According to HSE06 ΔSCF on r2SCAN+rVV10 geometries, a surface F atom (bonded to Al; level with the adsorbate-free surface's top heavy atom; one of 2 alike) beside reacted SiH2Cl2 (split into ClH2Si (on Al and F) and Cl (on Al)) on partially F-terminated AlN(0001) (three F to every four top Al atoms) (1.00 nm⁻² coverage) (remark: its lab check passed, but had no case like this; the slab has an unscreened polarization field; the slab's own field lowers the top's lines by roughly 0.55 eV against the substrate's; other products may be lower) has a core-level F 1s binding energy (from the vacuum level of the adsorbate-free surface, calibrated to one measured line) of 690.09 eV.
At the r2SCAN+rVV10 level, the band of the antisymmetric deformation of CH3 bonded to C (4 modes per cell) at the reacting site after the step O-SiMe3* + AlMe2(OiPr) → O-AlMe(OiPr)* + SiMe4 (earlier: SiMe3(NMe2) binds at O-H and loses NMe2 as HNMe2) on SiO2(101) (α-cristobalite, 4.9 single silanols/nm²) (cell area 1.6 nm²) (remark: such values missed their lab check in r2SCAN+rVV10; the product may have lower forms) shows a harmonic wavenumber of the band's lowest mode of 1466 cm-1 and a harmonic wavenumber of the band's highest mode of 1493 cm-1.
At the LAK on r2SCAN geometries level, an O atom (bonded to 3 In; 3.70 Å from the defect) at an O vacancy (charge 0; the missing O was bonded to 2 In and 2 Zn; nearest metals In at 1.8 Å, Zn at 1.8 Å, Zn at 2.5 Å, In at 2.7 Å and Zn at 3.1 Å) in amorphous In-Zn oxide (In:Zn = 1:2) (remark: such values missed their lab check; a learned potential made the glass) shows a quadrupole coupling C_Q of ¹⁷O of 3.39 MHz.
At the r2SCAN level, Sc on C's site in C (space group Fd-3m) (net spin 1 μB at charge 0 and 0 μB at charge -1) (remark: the carrier changes its orbital on the way; such barriers missed their lab check, and real ones can be far lower) shows a Marcus capture barrier (hole capture at charge -1) of 0.88 eV.
At the r2SCAN+rVV10 level, a rearranged form of fluorinated α-Al2O3(1-102), with terminal F and bridging F, after adsorbing 1.6 HF per nm² (1.22 nm² surface cell) (remark: a rebuilt layer, which a real surface needn't reach) shows a mean Bader charge before the modification (lifted surface Al bonded to 1 F of the added atoms) of 2.62 e, a mean Bader charge after the modification (lifted surface Al bonded to 1 F of the added atoms) of 2.62 e, a mean length of the intact back bonds to F before the modification (lifted surface Al bonded to 1 F of the added atoms) of 1.801 Å and a mean length of the intact back bonds to F after the modification (lifted surface Al bonded to 1 F of the added atoms) of 1.741 Å.
At the r2SCAN-D4/SMD//B3LYP-D4 level, the aqueous cleavage of the Si-Sb bond of SiH2(OH)-SbH2 (a cluster model of antimony-doped silicon) by HF with H3O⁺ (extra explicit H2O: 3, etchant: 1 mol/L, preassociated, mechanism: associative) (remark: this method missed its lab check) shows a Gibbs energy of the reactant complex relative to the separated reactants (25 °C) of 17.8 kJ/mol, a Gibbs energy of the first transition state relative to the separated reactants (Si-F forms and H transfer, 25 °C) of 68.0 kJ/mol, a Gibbs energy of the intermediate relative to the separated reactants (adduct, 25 °C) of 62.6 kJ/mol, a Gibbs energy of the second transition state relative to the separated reactants (Si-Sb breaks and H transfer, 25 °C) of 78.3 kJ/mol and a Gibbs energy of the product complex relative to the separated reactants (25 °C) of -63.5 kJ/mol.
At the PBEsol on r2SCAN+rVV10 geometries level, a free-standing (001) slab of polar orthorhombic (Pca21) Hf0.5Zr0.5O2 with 6 cation layers (polar axis c, Hf and Zr in alternate planes, 1×2 cell, with 2 × (OH⁻ added on the positive face and H⁺ added on the negative face), doped with 1 Ta for Hf and 1 N for O per 53 Å² cell, dopants in the outermost cation layer at the polarization's negative face) (remark: the same calculation in r2SCAN+rVV10 missed its lab check) shows a segregation energy from the film's middle (negative if favorable) of -0.994 eV per Ta.
At the HSE06-D3(BJ)//r2SCAN+rVV10 level, the reaction In(tfac)2* + F* + Htfac(g) → In(tfac)3* + HF(g) (tfac = trifluoroacetylacetonate) at a top In atom (originally bonded to 6 F) on (01-12) InF3 surface (1.17 nm² surface cell) (remark: not checked against measurements; a state may be metastable; crowded by its periodic images) shows a reaction energy of the ligand's uptake of 1.04 eV.
According to PBEsol, wz-ZnS with a cation-site Mg concentration of 33.3% (fully relaxed, one Zn32Mg16S48 SQS, lowest unconstrained polarization switching pathway found for 48 f.u.) (remark: not checked against measurements) has a switching barrier of 67.5 meV per formula unit.
According to r2SCAN+rVV10, SiH3(NiPr2) adsorbed on freestanding monolayer h-BN (adsorbed as the whole molecule, 0.74 per square nanometre) (remark: not checked against measurements) has an adsorption energy (negative if bound) of -0.52 eV.
According to RPBE//rev-vdW-DF2, the reaction Si2H6* → 2 SiH3* on Si-terminated tetragonal WSi2(112) precovered with 18.5 W per nm² (1.24 nm² cell) (remark: the layer is metastable; only an estimate, as no saddle converged; a reactant or product has no intact minimum) has an energy of the transition state relative to the gas-phase reactant of -3.18 eV and an energy of the transition state less that on the clean surface, both relative to the gas of -4.12 eV.
At the transition-state theory on rev-vdW-DF2//r2SCAN+rVV10 level, the reaction Si-H* + AlCl3 → Si-Cl* + AlHCl2 (ligand's swap with surface hydrogen) on Si(100)-(2×1):H (one H per dimer atom) (1.18 nm² supercell) (remark: not checked against measurements; the products lie above the transition state) shows a log10 of the rate of crossing the barrier in s⁻¹ (from the gas at 1 Torr, per free site, 100 °C) of 0.2, a log10 of the rate of crossing the barrier in s⁻¹ (from the gas at 1 Torr, per free site, 200 °C) of 0.4, a log10 of the rate of crossing the barrier in s⁻¹ (from the gas at 1 Torr, per free site, 300 °C) of 0.6, a log10 of the rate of crossing the barrier in s⁻¹ (from the gas at 1 Torr, per free site, 400 °C) of 0.7, a log10 of the rate constant of crossing the barrier in s⁻¹ (from the adsorbed state, 100 °C) of 2.1 and a log10 of the rate constant of crossing the barrier in s⁻¹ (from the adsorbed state, 200 °C) of 4.3.
According to rev-vdW-DF2, Al(CH3)2 adsorbed on Al-terminated RuAl(100) precovered with 1.9 tmm per nm² (1.07 nm² cell, tmm: trimethylenemethane) (remark: this method missed its lab check on clean surfaces) has a formation energy (against Al(s), CH4(g) and H2(g)) of 0.75 eV and a change in adsorption energy from the clean surface (positive if weaker) of -0.09 eV.
At the harmonic transition-state theory on rev-vdW-DF2 level, the conversion of adsorbed N2H4 to 2 NH2 adsorbates on acac/Ir(111) at a surface ligand density of 3.1 nm⁻² (1.61 nm² cell, acac: acetylacetonate) (remark: this method missed its lab check on clean surfaces' barriers; the layer has a lower arrangement that the search missed; the search may have missed a lower arrangement of the layer; any barrier to entering the layer is left out) shows a log10 of the reaction probability per collision from the gas (300 °C, if the layer doesn't block it) of 0.0.
At the ωB97M-V//ωB97X-D3(BJ) level, the gas-phase abstraction Ru(dmbd)(CO)3 + Br → Ru(CH3C(CH2)C(CH2)CH2)(CO)3 + HBr (dmbd: 2,3-dimethylbutadiene) (remark: this method missed its lab check on transition metals' reaction enthalpies) shows a reaction enthalpy at 298 K of 32.4 kJ/mol, a Gibbs energy of reaction at 100 °C and 1 bar of 20.9 kJ/mol, a Gibbs energy of reaction at 200 °C and 1 bar of 17.5 kJ/mol, a Gibbs energy of reaction at 300 °C and 1 bar of 14.0 kJ/mol and a Gibbs energy of reaction at 400 °C and 1 bar of 10.4 kJ/mol.
According to r2SCAN+rVV10, the band of the symmetric C-H stretch of CH3 bonded to C (2 modes per cell) at the reacting site after the step O-AlMe(OiPr)* + H2O → O-Al(OH)(OiPr)* + CH4 (earlier: AlMe2(OiPr) monomer binds at O-H and loses Me as CH4) on amorphous InGaZnO4 with 6.9 OH per nm² (1.2 nm² cell) (remark: such values missed their lab check in r2SCAN+rVV10; one small patch, and a learned potential made the glass; the product may have lower forms) has a harmonic wavenumber (intensity-weighted mean) of 3006 cm-1, an anharmonic wavenumber (Morse estimate) of 2880 cm-1 and a harmonic wavenumber with D in place of H of 2160 cm-1.
According to harmonic transition-state theory on rev-vdW-DF2, the reaction Ru(tmm)(CO)3* → Ru(CH2C(CH)CH2)(CO)3* + H* on Ru(0001) precovered with 7.5 CO per nm² (1.59 nm² cell, tmm: trimethylenemethane) (remark: this method missed its lab check on clean surfaces' barriers; may be too fast, as any rise to the separated fragments isn't counted) has a log10 of the forward rate constant in s⁻¹ (200 °C) of 9.9, a log10 of the forward rate constant in s⁻¹ (300 °C) of 10.5, a log10 of the forward rate constant in s⁻¹ (400 °C) of 10.9 and a log10 of the reaction probability per collision from the gas (300 °C, if the layer doesn't block it) of 0.0.
At the ωB97M-V//ωB97X-D3(BJ) level, MoF6 + In(CH3)3 → Mo(CH3)F5 + In(CH3)2F (gas-phase ligand exchange) (remark: not checked against measurements) shows a reaction enthalpy at 298 K of 2.0 kJ/mol, a Gibbs energy of reaction at 100 °C and 1 bar of 0.1 kJ/mol, a Gibbs energy of reaction at 200 °C and 1 bar of -0.7 kJ/mol, a Gibbs energy of reaction at 300 °C and 1 bar of -1.6 kJ/mol and a Gibbs energy of reaction at 400 °C and 1 bar of -2.6 kJ/mol.
According to PBEsol on HSE06 geometries, Ca_Ga-F_i in wurtzite gallium(III) nitride (charge -1, spin 1/2, about C1 symmetry, nucleus: N with 4 Ga at 1.94 to 1.96 Å, 2.72 Å from the atom with the most spin) (remark: the sign means little, as η is near 1) has a quadrupole coupling eQVzz/h of ¹⁴N of -0.26 MHz.
According to PBEsol on rescaled r2SCAN geometries, an isolated 1.12 nm thick (110) slab of tungsten (W) (space group Im-3m) (slab of 5 atomic layers, ordered O adlayer (7 atoms/nm²) on the top surface, 300 K, transport along [1-1-1]) (remark: not checked against measurements) has a ballistic conductance per width of 12.5 G₀/nm, a ballistic conductance per cross-sectional area of 0.868 ×10¹⁵ S/m², a ratio to the bulk's ballistic conductance per area of 0.911, a ratio to the bulk's conductivity (at the same constant relaxation time) of 0.602 and a ratio to the clean film's ballistic conductance (along the same crystal direction) of 0.708.
At the r2SCAN with semicore states level, a Zn atom (bonded to 5 O at 2.01 to 2.11 Å) in amorphous InGaZnO_x (In/Ga/Zn molar ratio 3/2/1) (pristine structure from quench run 7) (remark: such values missed their lab check; a learned potential made the glass) shows a quadrupole coupling C_Q of ⁶⁷Zn of 19.0 MHz.
According to r2SCAN, Mg_Si-Si_C in 4H-silicon carbide (space group P6_3mc) (C(k) and Si(k) sites, spin moment 2 μB in the +2 charge state and 1 μB in the +1 charge state, with the +1 state in a metastable geometry) (remark: one charge is never the lowest (negative U); it has rearranged away from the named sites; such values missed their lab check) has an emission width at 0 K (electron capture at charge +2) of 0.33 eV and an emission width at 0 K (hole capture at charge +1) of 0.36 eV.
According to DD-PBE0 on r2SCAN geometries, interstitially incorporated Pt in amorphous HfO2 (q = +3, EF = Eg/2 above the VBM, average of the lowest-energy sites of all cells) (remark: not checked against measurements; a learned potential made the glass) has a solution energy (against a free Pt atom) of -0.73 eV.
At the r2SCAN on r2SCAN+rVV10 geometries level, an Al atom (in C4H10AlO; bonded to O and C, and to 2 O of the surface) of the adsorbed product of the step O-H* + AlMe2(OiPr) → O-AlMe(OiPr)* + CH4 on amorphous HfO2 bearing 6.7 OH groups per square nanometer (0.84 nm⁻² coverage) (remark: one small patch, and a learned potential made the glass; the product may have lower forms) shows a Bader charge of Al (ground state) of 2.41 e, a Bader charge of Al (with the core hole, counting its charge) of 2.74 e and an adsorbate's gain of Bader electrons with the core hole (which overstates the charge transfer) of 0.30.